DFT results

According to MS-PBEl, Si3VW4 (No. 140) has an electronic DOS in a window of about ±0.4 eV centered on the Fermi energy of 0.528 states/eV per atom.
According to SevenNet-0 (machine-learned potential), an Au-on-Cu substitution in CuGa2Pd3 (No. 123) (1 of 4 replaced) has a ΔE_sub of 0.05 eV.
At the r2SCAN level, a Pb-on-Si substitution in BaCuP3Si2 (No. 11) (1 of 8 replaced) shows a ΔE_sub of 1.61 eV.
According to SevenNet-0 (machine-learned potential), neutral interstitial La in La9MgSn2 (No. 123) (24-site supercell, all Δμ = 0 relative to the elemental phases) has an E_f of 2.53 eV.
At the HISS level, the (100) face of Fe8Pt (No. 139) (film 17.1 angstroms in thickness) (remark: doubtful: it includes the strain energy of another functional's geometry) shows a surface energy σ of 1.49 J/m^2.
According to PET-MAD-S 1.6 (machine-learned potential), an As-on-N substitution (site 4 of 8) in GaN8Sc6Y (No. 25) (1 of 16 replaced) has a ΔE_sub of 4.41 eV.
At the HSE06 level, Bi2Li4Sr (No. 166) shows a calculated Eg^dir of 1.398 eV.
According to HSE06, N substituting for S (site 4 of 5) in Sn3PtS7Se (Cm) (1 in 14) (remark: doubtful: it includes the strain energy of another functional's geometry) has a ΔE_sub of 3.05 eV.
According to r²SCAN+D3(BJ), a free-standing 2D crystal of H2ILa (No. 164) (2-layer stack) has a valence band maximum below the vacuum level of 6.34 eV.
At the LDA level, the (001) face of NbTi2 (No. 139) (film 4.4 angstroms in thickness) shows an electronic DOS in a window of about ±0.2 eV centered on the Fermi energy of 2.024 states/eV per atom.
At the OFR2 level, a neutral Sc vacancy in ScTaAl4 (F-43m) (24-atom cell, from the pure elements) shows an E_f of 3.55 eV.
At the OFR2 level, a Cd-on-Ga substitution in Ca5Ga2Pd (No. 69) (1 of 8 replaced) (remark: doubtful: it includes the strain energy of another functional's geometry) shows a ΔE_sub of 0.55 eV.
According to PET-MAD-S 1.6 (machine-learned potential), the (001) face of Br2In (No. 52) (film 5.2 angstroms in thickness) has a surface energy σ of 0.06 J/m^2.
According to TM, the (101) face of Pt2Rh (No. 141) (film 7.6 angstroms in thickness) has an electronic DOS in a window of about ±0.2 eV centered on the Fermi energy of 1.750 states/eV per atom.
At the PBEsol level, Mo3Ta5 (No. 123) shows an electronic DOS in a window of about ±0.4 eV centered on the Fermi energy of 0.899 states/eV per atom.
At the GAM level, the (100) surface of Fe3Pt2Ni (C2/m) (19.2 Å film) shows a vacuum work function of 4.75 eV.
According to HSE12s, a neutral N monovacancy (site 1 of 3) in AsGa6N3P2 (No. 6) (supercell size: 24 atoms) has an electronic DOS in a window of about ±0.4 eV centered on the Fermi energy of 0.087 states/eV per atom.
According to revPBE0, Se substituting for Cu in stannite Cu2CdSiTe4 (I-42m) (1 in 8) (remark: doubtful) has a calculated largest eigenvalue gap in the neighborhood of the Fermi level of 1.351 eV and a calculated gap between the highest occupied and lowest unoccupied levels of 1.351 eV.
According to TM, a neutral H interstitial in SrPtO3 (Cmcm) (30-atom cell, from the pure elements) (remark: doubtful: it includes the strain energy of another functional's geometry) has an E_f of 0.77 eV.
At the r²SCAN+rVV10 level, the (100) face of As2BaNiTi (No. 119) (film 6.0 angstroms in thickness) shows a largest atomic spin magnetic moment of 0.630 μB.
At the HSE06 level, a Hf-on-Sc substitution (site 3 of 3) in In2N7Sc3Y2 (No. 160) (1 of 9 replaced) shows a calculated largest eigenvalue gap in the neighborhood of the Fermi level of 1.414 eV and a calculated gap between the highest occupied and lowest unoccupied levels of 0.000 eV.
At the HSE06 level, Al3Fe6InSi6 (No. 1) shows a formation energy referenced to the P-1 phases of Fe3Al2Si3 and Fe3In2Si3 of -4.494 meV per atom.
According to r2SCAN, an I-on-Cl substitution (site 2 of 2) in BrCl3Cs4 (No. 65) (1 of 12 replaced) has a ΔE_sub of 0.79 eV.
According to AM05, the (11-20) face of BaCa4Sr2 (No. 156) (film 10.0 angstroms in thickness) (remark: doubtful: it includes the strain energy of another functional's geometry) has a surface energy σ of 0.64 J/m^2.